LaPtAuSi2 (space group No. 129) was studied in r²SCAN, where its formation energy equals -1.00 eV/atom.
Within r2SCAN+U, BaFeF4 (space group No. 36) is found to have a mean Bader charge (Ba) of 1.74 e, a mean Bader charge (Fe) of 1.58 e and a mean Bader charge (F) of -0.83 e.